Relaxed structures from a DFT study of an interstitial O2 molecule in amorphous In-Ga oxide (In:Ga = 2:1)

They can include metastable forms and reference structures, such as a clean host or a free molecule. Learned potentials proposed many of the starting structures, and made any amorphous part.

A periodic cell (Ga24In48O110, net moment 2 μB), relaxed in r2SCAN:
182
Lattice="13.109 0 0 0 13.109 0 0 0 13.109" pbc="T T T"
In 7.781 6.363 0
O 8.401 8.387 0.047
In 10.444 1.138 0.057
O 5.743 6.789 0.094
O 6.266 0.955 0.187
O 1.543 9.801 0.203
In 3.626 10.241 0.294
In 0.233 11.383 0.411
In 4.224 0.884 0.63
O 1.05 4.969 0.569
O 8.879 12.716 0.552
O 8.778 2.191 0.739
O 7.072 4.237 0.744
O 4.201 3.047 0.774
Ga 10.347 9.143 0.852
O 3.325 12.175 0.992
O 1.014 1.977 1.053
O 10.879 4.642 1.098
O 11.337 7.546 1.06
In 7.035 9.752 1.214
In 0.577 7.248 1.417
In 12.822 3.747 1.548
O 11.827 10.245 1.555
In 8.984 3.952 1.747
In 2.78 4.632 1.694
Ga 5.696 3.703 1.843
O 4.806 9.473 1.788
O 9.11 10.176 1.842
In 7.447 0.525 1.905
In 4.82 7.32 1.931
O 8.835 6.035 1.971
O 2.665 6.826 1.993
O 6.404 11.718 2.038
In 10.323 11.929 1.988
O 11.223 0.697 2.205
O 0.807 12.175 2.308
O 4.679 5.131 2.419
Ga 10.785 6.272 2.373
O 6.761 7.978 2.479
O 12.71 5.799 2.603
In 0.149 1.084 2.717
Ga 2.627 12.46 2.692
O 3.65 0.919 2.836
O 0.881 8.64 2.924
O 6.305 2.299 2.954
O 1.65 3.677 3.155
O 12.123 2.915 3.367
Ga 7.853 6.857 3.426
O 9.574 8.025 3.376
O 8.808 0.165 3.459
In 12.687 10.1 3.496
O 9.239 3.281 3.611
In 5.403 10.813 3.646
O 6.792 5.171 3.748
Ga 9.262 9.812 3.777
O 3.293 11.172 3.818
O 10.771 10.967 3.935
In 10.378 1.643 4.021
In 2.235 7.443 3.968
O 10.738 5.813 4.226
O 4.304 7.144 4.303
O 7.58 10.49 4.252
Ga 5.005 5.39 4.421
O 1.191 0.963 4.488
In 4.905 1.351 4.473
In 12.604 4.736 4.474
In 7.516 3.404 4.635
Ga 2.181 2.71 4.665
O 3.944 3.906 4.802
O 0.572 11.314 4.964
O 5.781 12.601 4.973
O 1.064 6.255 5.242
O 7.679 7.265 5.243
O 12.093 8.814 5.204
In 7.926 12.449 5.218
In 10.295 7.511 5.335
Ga 2.294 10.704 5.311
O 11.668 1.026 5.584
O 2.36 8.86 5.555
O 5.234 9.739 5.592
O 0.964 3.598 5.819
O 9.425 9.397 5.754
Ga 0.106 12.983 5.778
O 8.926 1.709 5.909
O 3.356 1.773 5.921
O 6.137 2.413 5.854
In 7.35 9.311 6.071
O 11.509 4.03 6.216
O 9.706 12.166 6.205
O 5.359 5.728 6.319
In 11.1 10.548 6.28
O 7.972 4.484 6.393
In 4.473 7.884 6.409
In 0.497 8.131 6.505
O 3.002 11.634 6.722
Ga 1.328 5.12 6.836
Ga 7.157 6.173 6.76
Ga 10.155 0.641 6.943
In 4.418 3.553 6.884
O 7.207 11.298 7.048
In 5.125 11.537 6.964
In 12.612 2.532 7.079
O 9.524 6.756 7.116
In 9.887 4.653 7.195
O 12.269 11.992 7.185
O 0.832 0.861 7.277
In 7.538 2.387 7.49
O 6.507 7.978 7.465
In 2.883 0.517 7.634
O 2.965 4.952 7.649
O 0.267 6.418 7.639
O 11.386 8.787 7.742
O 0.846 9.764 7.713
O 4.971 0.316 7.988
O 3.262 7.793 8.1
O 8.563 0.628 8.338
O 11.224 1.386 8.294
O 5.851 3.272 8.449
O 9.747 10.844 8.38
O 0.469 3.862 8.513
O 4.624 10.312 8.639
O 8.941 3.441 8.709
Ga 10.38 7.456 8.664
In 2.613 10.131 8.686
O 7.176 5.872 8.764
O 3.205 2.254 8.896
O 10.714 5.529 9.019
Ga 3.116 6.221 9.016
In 7.762 11.902 9
In 12.962 12.941 8.985
O 10.066 9.984 9.205
Ga 7.03 7.828 9.262
In 12.666 9.516 9.349
O 2.089 12.289 9.321
In 12.785 5.663 9.465
Ga 1.601 2.83 9.553
O 7.376 9.813 9.604
Ga 6.058 4.627 9.745
In 5.101 1.187 9.899
In 9.671 1.806 9.873
O 8.889 7.643 9.861
O 11.862 7.669 10.002
O 0.468 1.485 10.107
O 12.114 11.381 10.126
In 8.968 5.22 10.177
O 4.486 5.581 10.156
O 1.663 6.112 10.182
O 1.41 9.429 10.302
O 6.171 12.401 10.312
O 5.776 8.006 10.622
In 5.461 10.216 10.57
O 9.048 11.56 10.938
O 7.887 1.304 10.981
O 5.542 2.973 10.995
O 10.851 0.683 11.121
Ga 2.621 12.488 11.118
O 9.648 3.446 11.337
O 1.783 3.473 11.335
O 7.206 4.939 11.259
In 8.597 9.444 11.331
Ga 10.832 11.935 11.329
O 12.399 5.227 11.522
O 3.725 11.037 11.465
O 3.654 0.921 11.573
Ga 4.64 6.883 11.722
In 3.816 3.62 11.832
Ga 1.397 5.446 11.928
Ga 1.765 8.644 11.86
In 11.446 7.287 11.997
O 9.751 5.976 12.086
O 10.66 9.357 12.109
In 7.418 12.606 12.074
O 1.106 12.71 12.142
In 0.531 1.649 12.172
In 7.426 2.878 12.203
O 3.537 8.323 12.195
Ga 10.959 4.298 12.311
O 0.594 7.324 12.434
O 6.764 10.526 12.354
O 3.311 5.523 12.512
O 11.9 2.685 12.864
O 11.466 12.237 13.059

A periodic cell (Ga24In48O110, net moment 2 μB), relaxed in HSE06:
182
Lattice="13.109 0 0 0 13.109 0 0 0 13.109" pbc="T T T"
In 7.784 6.373 0.02
O 8.352 8.393 0.038
In 10.44 1.13 0.062
O 5.745 6.762 0.074
O 6.279 0.93 0.212
O 1.552 9.827 0.191
In 3.631 10.235 0.283
In 0.243 11.397 0.429
In 4.245 0.874 0.622
O 1.08 4.943 0.568
O 8.889 12.721 0.581
O 8.79 2.204 0.71
O 7.075 4.226 0.732
O 4.202 3.034 0.768
Ga 10.38 9.151 0.867
O 0.978 1.984 1.048
O 3.376 12.164 0.988
O 10.868 4.632 1.083
O 11.333 7.538 1.07
In 7.032 9.748 1.213
In 0.59 7.197 1.423
In 12.815 3.74 1.528
O 11.845 10.258 1.573
In 8.978 3.944 1.736
In 2.785 4.609 1.725
Ga 5.698 3.691 1.83
O 4.81 9.454 1.76
O 9.126 10.166 1.84
In 7.45 0.503 1.919
In 4.818 7.31 1.898
O 8.834 6.023 1.978
O 2.67 6.801 2.012
In 10.333 11.921 1.995
O 6.427 11.687 2.067
O 11.229 0.679 2.223
O 0.848 12.219 2.284
O 4.689 5.125 2.405
Ga 10.787 6.244 2.355
O 6.749 7.959 2.464
O 12.712 5.752 2.58
In 0.156 1.092 2.718
Ga 2.661 12.452 2.673
O 3.681 0.902 2.836
O 0.854 8.597 2.917
O 6.309 2.305 2.951
O 1.674 3.64 3.159
O 12.12 2.919 3.349
Ga 7.849 6.868 3.432
O 9.543 8.028 3.394
O 8.795 0.171 3.477
In 12.676 10.057 3.516
O 9.225 3.261 3.592
In 5.41 10.818 3.664
O 6.794 5.185 3.761
Ga 9.253 9.813 3.784
O 3.308 11.166 3.81
O 10.769 10.949 3.934
In 10.376 1.641 4.013
In 2.233 7.445 3.973
O 10.765 5.84 4.21
O 4.29 7.147 4.315
O 7.582 10.49 4.274
Ga 5.012 5.408 4.412
O 1.169 0.976 4.497
In 4.92 1.356 4.471
In 12.587 4.723 4.47
In 7.523 3.424 4.633
Ga 2.167 2.699 4.683
O 3.957 3.933 4.801
O 0.573 11.321 4.925
O 5.792 12.609 4.976
O 1.058 6.255 5.234
O 12.092 8.811 5.227
In 7.927 12.442 5.226
O 7.675 7.277 5.254
In 10.296 7.521 5.326
Ga 2.288 10.713 5.297
O 2.33 8.872 5.535
O 11.655 1.031 5.578
O 5.239 9.738 5.6
O 6.15 2.429 5.841
O 0.948 3.605 5.819
O 9.426 9.402 5.767
Ga 0.094 12.987 5.767
O 8.923 1.719 5.916
O 3.37 1.792 5.911
In 7.356 9.319 6.084
O 11.502 4.029 6.221
O 9.699 12.167 6.218
O 5.367 5.749 6.318
In 11.099 10.546 6.283
O 7.989 4.501 6.387
In 4.489 7.882 6.407
In 0.503 8.133 6.514
O 3.001 11.65 6.7
In 4.442 3.592 6.849
Ga 1.331 5.129 6.817
Ga 7.161 6.181 6.76
Ga 10.145 0.654 6.93
In 5.11 11.529 6.97
In 12.602 2.535 7.086
O 9.575 6.759 7.104
O 7.188 11.306 7.062
In 9.895 4.665 7.206
O 12.288 11.983 7.159
O 0.826 0.866 7.271
In 7.543 2.411 7.484
O 6.518 7.996 7.472
In 2.877 0.525 7.612
O 2.955 4.929 7.645
O 0.28 6.417 7.641
O 0.857 9.742 7.734
O 11.368 8.837 7.788
O 4.944 0.295 8.003
O 3.27 7.771 8.071
O 8.534 0.646 8.345
O 11.214 1.376 8.285
O 5.847 3.306 8.417
O 9.792 10.954 8.439
O 0.448 3.845 8.531
O 8.949 3.442 8.696
Ga 10.388 7.472 8.667
In 2.602 10.138 8.708
O 4.601 10.326 8.652
O 7.193 5.891 8.758
O 3.178 2.209 8.921
O 10.711 5.544 9.029
Ga 3.111 6.21 9.001
In 7.709 11.945 9.002
In 12.97 12.927 8.966
O 9.99 10.036 9.185
Ga 7.04 7.846 9.264
O 2.076 12.277 9.325
In 12.671 9.508 9.361
In 12.785 5.661 9.465
Ga 1.581 2.809 9.563
O 7.38 9.853 9.618
Ga 6.059 4.64 9.719
In 5.034 1.171 9.904
In 9.669 1.81 9.869
O 8.89 7.673 9.853
O 11.871 7.664 10.017
O 0.453 1.461 10.116
O 4.505 5.615 10.129
O 12.101 11.381 10.107
In 8.97 5.228 10.177
O 1.662 6.085 10.174
O 1.407 9.41 10.31
O 6.163 12.431 10.333
O 5.787 8.035 10.62
In 5.467 10.235 10.57
O 7.926 1.299 11.017
O 5.518 2.946 10.978
O 9.056 11.556 10.967
O 10.835 0.692 11.13
Ga 2.607 12.47 11.124
O 7.206 4.898 11.225
O 1.793 3.453 11.338
O 9.664 3.464 11.301
Ga 10.84 11.954 11.325
In 8.578 9.459 11.355
O 12.39 5.235 11.526
O 3.72 11.02 11.458
O 3.649 0.887 11.587
Ga 4.648 6.892 11.701
In 3.82 3.615 11.84
Ga 1.417 5.439 11.928
Ga 1.76 8.642 11.876
In 11.433 7.274 12.001
O 9.728 5.982 12.088
O 10.643 9.319 12.127
In 7.437 12.612 12.084
In 0.521 1.641 12.173
In 7.429 2.883 12.183
O 3.53 8.31 12.201
O 1.108 12.713 12.158
Ga 10.959 4.287 12.299
O 6.761 10.551 12.363
O 3.323 5.515 12.479
O 0.603 7.313 12.455
O 11.89 2.676 12.857
O 11.473 12.229 13.056

A periodic cell (Ga24In48O110, charge -1, net moment 1 μB), relaxed in r2SCAN:
182
Lattice="13.109 0 0 0 13.109 0 0 0 13.109" pbc="T T T"
In 10.454 1.151 0.082
O 5.708 6.777 0.108
O 6.286 0.932 0.172
O 1.548 9.827 0.177
In 3.643 10.226 0.258
In 0.26 11.419 0.388
In 4.25 0.868 0.618
O 1.022 4.976 0.576
O 8.889 12.726 0.553
O 8.767 2.205 0.715
O 4.195 3.026 0.767
O 7.055 4.245 0.754
Ga 10.397 9.172 0.86
O 0.987 2.011 1.046
O 3.356 12.157 0.98
O 10.858 4.646 1.092
O 11.336 7.555 1.079
In 7.041 9.738 1.186
In 0.564 7.255 1.435
In 12.786 3.762 1.544
O 11.846 10.289 1.551
In 8.97 3.964 1.744
In 2.76 4.633 1.685
Ga 5.674 3.701 1.845
O 4.8 9.464 1.777
O 9.119 10.159 1.825
In 7.44 0.511 1.905
O 8.823 6.044 1.975
O 2.645 6.823 2.008
In 4.804 7.313 1.954
O 6.411 11.707 2.042
In 10.317 11.94 1.998
O 11.224 0.713 2.206
O 0.825 12.205 2.289
O 4.647 5.109 2.444
Ga 10.756 6.31 2.409
O 6.761 7.975 2.461
O 12.677 5.808 2.608
In 0.159 1.106 2.717
Ga 2.647 12.441 2.675
O 3.662 0.901 2.824
O 6.29 2.292 2.947
O 0.886 8.68 2.905
O 1.647 3.676 3.16
O 12.107 2.929 3.368
Ga 7.841 6.861 3.428
O 9.588 8.014 3.391
O 8.804 0.169 3.46
In 12.685 10.144 3.507
O 9.212 3.278 3.604
O 6.761 5.176 3.748
In 5.412 10.797 3.65
Ga 9.278 9.808 3.777
O 3.304 11.161 3.815
O 10.744 11.005 3.918
In 10.372 1.657 4.029
In 2.212 7.479 3.981
O 7.587 10.479 4.242
O 10.729 5.822 4.263
O 4.28 7.148 4.301
O 1.175 0.996 4.492
In 4.901 1.32 4.478
In 12.6 4.741 4.476
Ga 4.976 5.388 4.461
In 7.481 3.406 4.62
Ga 2.186 2.721 4.679
O 3.904 3.921 4.873
O 0.608 11.349 4.945
O 5.795 12.588 4.98
O 12.088 8.867 5.142
O 1.025 6.266 5.218
O 7.638 7.279 5.227
In 7.939 12.429 5.22
Ga 2.311 10.715 5.325
In 10.325 7.533 5.374
O 11.659 1.02 5.582
O 2.328 8.871 5.585
O 5.224 9.735 5.597
O 9.415 9.395 5.748
O 0.968 3.609 5.833
Ga 0.11 12.99 5.775
O 3.355 1.729 5.908
O 8.933 1.696 5.901
O 6.121 2.404 5.85
In 7.338 9.302 6.066
O 11.496 4.014 6.2
O 5.357 5.764 6.327
O 9.681 12.139 6.276
O 7.955 4.476 6.376
In 4.474 7.882 6.43
In 11.06 10.514 6.405
In 0.415 8.168 6.528
O 3.023 11.658 6.723
Ga 1.353 5.156 6.8
Ga 7.164 6.183 6.758
Ga 10.164 0.633 6.947
In 4.354 3.48 6.961
O 7.202 11.27 7.038
In 5.136 11.551 7.008
In 12.611 2.538 7.086
O 9.439 6.748 7.111
In 9.875 4.656 7.167
O 12.272 12.004 7.172
O 0.842 0.87 7.27
In 7.539 2.385 7.464
O 6.509 7.979 7.476
O 2.975 5.003 7.631
O 11.475 8.594 7.615
In 2.901 0.528 7.68
O 0.355 6.441 7.662
O 0.808 9.81 7.733
O 4.985 0.344 8.041
O 3.27 7.825 8.133
O 8.564 0.62 8.333
O 11.221 1.393 8.297
O 5.868 3.248 8.465
O 0.424 3.877 8.519
O 9.852 10.666 8.454
Ga 10.375 7.461 8.644
O 4.603 10.309 8.645
O 8.931 3.452 8.689
In 2.591 10.099 8.707
O 3.161 2.364 8.781
O 7.146 5.854 8.762
In 7.952 11.775 8.947
O 10.717 5.527 8.979
Ga 3.096 6.241 9.023
In 12.992 12.936 8.962
Ga 7.021 7.803 9.274
In 12.576 9.525 9.337
O 2.104 12.302 9.32
O 10.189 9.851 9.431
Ga 1.577 2.852 9.525
In 12.779 5.683 9.453
O 7.398 9.745 9.604
In 9.619 1.814 9.849
Ga 6.04 4.628 9.758
O 8.887 7.566 9.86
In 5.395 1.153 9.95
O 11.855 7.65 10.008
O 0.472 1.485 10.095
In 8.963 5.244 10.153
O 4.463 5.58 10.16
O 1.657 6.11 10.201
O 12.173 11.428 10.165
O 6.294 12.302 10.242
O 1.347 9.41 10.292
In 5.498 10.213 10.549
O 5.755 7.989 10.625
O 7.703 1.356 10.877
O 5.549 3.035 11.004
O 9.06 11.581 10.976
O 10.76 0.716 11.131
Ga 2.68 12.522 11.096
O 9.601 3.442 11.33
O 1.766 3.458 11.328
O 7.212 4.989 11.271
In 8.685 9.428 11.274
Ga 10.847 11.971 11.312
O 3.744 11.037 11.437
O 3.768 0.925 11.522
O 12.392 5.214 11.513
Ga 4.618 6.872 11.725
In 3.795 3.586 11.821
Ga 1.731 8.647 11.849
Ga 1.38 5.44 11.935
In 11.454 7.274 12.007
O 9.762 5.965 12.083
O 10.707 9.344 12.13
In 7.436 12.584 12.055
In 0.527 1.672 12.16
In 7.436 2.92 12.197
O 3.501 8.305 12.183
O 1.19 12.765 12.161
Ga 10.93 4.303 12.299
O 6.74 10.539 12.36
O 3.292 5.489 12.525
O 0.578 7.323 12.452
O 11.884 2.698 12.842
O 11.502 12.28 13.036
In 7.757 6.376 13.087
O 8.382 8.385 13.097

A periodic cell (Ga24In48O110, charge -1, net moment 1 μB), relaxed in HSE06:
182
Lattice="13.109 0 0 0 13.109 0 0 0 13.109" pbc="T T T"
In 10.464 1.143 0.091
O 5.676 6.728 0.114
O 6.302 0.901 0.197
O 1.565 9.877 0.175
In 3.666 10.231 0.245
In 0.296 11.474 0.403
In 4.27 0.867 0.59
O 1.04 4.948 0.569
O 8.9 12.738 0.583
O 8.79 2.23 0.66
O 4.191 3.015 0.741
O 7.048 4.227 0.746
Ga 10.516 9.218 0.897
O 0.942 2.031 1.034
O 3.413 12.158 0.968
O 10.84 4.638 1.073
O 11.349 7.553 1.099
In 7.038 9.716 1.171
In 0.57 7.203 1.45
In 12.762 3.76 1.516
O 11.901 10.337 1.58
In 8.959 3.954 1.73
In 2.75 4.607 1.71
Ga 5.663 3.68 1.83
O 4.798 9.444 1.758
O 9.155 10.132 1.797
In 7.431 0.476 1.923
O 8.81 6.03 1.976
O 2.636 6.794 2.03
In 4.791 7.301 1.951
In 10.308 11.951 2.027
O 6.445 11.663 2.076
O 11.237 0.705 2.217
O 0.883 12.271 2.267
Ga 10.745 6.287 2.39
O 4.636 5.076 2.451
O 6.744 7.963 2.462
O 12.673 5.759 2.587
In 0.176 1.131 2.721
Ga 2.694 12.441 2.655
O 3.702 0.893 2.82
O 6.291 2.289 2.942
O 0.849 8.636 2.911
O 1.672 3.627 3.166
O 12.098 2.937 3.348
Ga 7.826 6.859 3.431
O 9.57 8.01 3.391
O 8.805 0.161 3.465
In 12.679 10.111 3.545
O 9.179 3.246 3.578
In 5.426 10.785 3.665
O 6.741 5.19 3.772
Ga 9.274 9.798 3.771
O 3.327 11.158 3.805
O 10.738 10.982 3.908
In 10.372 1.661 4.024
In 2.2 7.478 3.992
O 10.743 5.833 4.239
O 4.257 7.15 4.293
O 7.599 10.472 4.259
O 1.146 1.014 4.508
In 4.92 1.306 4.479
In 12.582 4.728 4.471
Ga 4.957 5.396 4.476
In 7.473 3.426 4.616
Ga 2.178 2.715 4.704
O 3.883 3.953 4.933
O 0.619 11.357 4.915
O 5.818 12.585 4.984
O 1.008 6.262 5.207
O 7.671 7.282 5.238
O 12.078 8.858 5.176
In 7.947 12.416 5.224
In 10.311 7.529 5.348
Ga 2.321 10.727 5.313
O 11.639 1.017 5.577
O 2.301 8.884 5.572
O 5.239 9.727 5.605
O 6.125 2.412 5.834
O 0.951 3.617 5.838
O 9.423 9.393 5.754
Ga 0.096 12.992 5.764
O 3.366 1.713 5.889
O 8.922 1.694 5.901
In 7.353 9.305 6.075
O 11.477 4.001 6.193
O 5.354 5.831 6.322
O 9.674 12.139 6.292
O 7.968 4.496 6.365
In 4.491 7.886 6.431
In 11.04 10.509 6.443
In 0.414 8.188 6.551
O 3.048 11.677 6.696
Ga 1.348 5.173 6.781
Ga 7.157 6.189 6.754
Ga 10.148 0.646 6.939
In 4.31 3.45 6.984
In 5.138 11.553 7.029
In 12.599 2.539 7.087
O 9.515 6.751 7.101
O 7.195 11.267 7.053
In 9.88 4.664 7.176
O 12.287 11.988 7.154
O 0.83 0.87 7.264
In 7.533 2.405 7.448
O 6.537 7.994 7.482
O 2.958 5.013 7.626
In 2.894 0.518 7.673
O 0.345 6.448 7.655
O 11.492 8.649 7.665
O 0.835 9.801 7.766
O 4.965 0.338 8.077
O 3.284 7.826 8.124
O 8.543 0.628 8.337
O 11.209 1.389 8.287
O 5.861 3.28 8.432
O 0.389 3.873 8.528
O 9.85 10.68 8.503
Ga 10.397 7.466 8.648
O 3.117 2.375 8.718
O 8.926 3.453 8.668
In 2.601 10.078 8.743
O 4.596 10.324 8.662
O 7.154 5.866 8.757
In 13.002 12.928 8.942
O 10.718 5.53 8.992
Ga 3.091 6.243 9.015
In 7.949 11.78 8.954
Ga 7.028 7.814 9.281
O 2.099 12.299 9.314
In 12.593 9.528 9.361
Ga 1.557 2.849 9.511
In 12.78 5.686 9.453
O 10.179 9.873 9.454
O 7.406 9.751 9.631
Ga 6.037 4.638 9.738
In 9.602 1.821 9.835
O 8.896 7.571 9.844
In 5.425 1.124 9.978
O 11.861 7.654 10.025
O 0.466 1.475 10.09
In 8.96 5.266 10.148
O 4.467 5.597 10.147
O 1.649 6.096 10.193
O 12.168 11.441 10.151
O 6.322 12.295 10.248
O 1.349 9.396 10.313
O 5.747 8.001 10.62
In 5.511 10.225 10.558
O 7.68 1.358 10.881
O 5.537 3.036 10.981
O 9.066 11.565 11.014
O 10.707 0.723 11.136
Ga 2.69 12.518 11.084
O 1.789 3.441 11.311
O 9.597 3.462 11.285
O 7.212 4.981 11.254
In 8.69 9.419 11.286
Ga 10.851 11.993 11.305
O 3.737 11.02 11.419
O 3.808 0.891 11.501
O 12.386 5.225 11.518
Ga 4.613 6.887 11.721
In 3.806 3.615 11.812
Ga 1.389 5.447 11.935
Ga 1.726 8.662 11.886
In 11.445 7.255 12.016
In 0.532 1.692 12.147
O 9.75 5.966 12.084
In 7.453 12.581 12.07
In 7.452 2.937 12.173
O 3.493 8.306 12.197
O 10.691 9.295 12.164
O 1.221 12.802 12.167
Ga 10.917 4.298 12.278
O 6.689 10.586 12.388
O 3.282 5.496 12.5
O 0.582 7.326 12.479
O 11.872 2.696 12.813
O 8.243 8.37 13.028
O 11.522 12.282 13.021
In 7.727 6.366 13.082
